Calculated properties

We ran DFT (r2SCAN) on an O_3≡Si• defect near the SiO2/Si(001) interface (model 2) (2.6 Å into the amorphous SiO2 from interface 1, total charge 0, reaction: Si• + NH3 → Si-NH2 + H) (remark: one path at one site in one model; the bonds that change differ from those named; the released atom ends up bonded, not free; only one step of a longer route, starting from an intermediate; not checked against measurements) and found that its ΔE_TS vs. DB⁰ + NH3(g) is 0.01 eV and its relative energy of the final state (zero: separated neutral dangling bond and NH3 gas molecule) is -0.89 eV.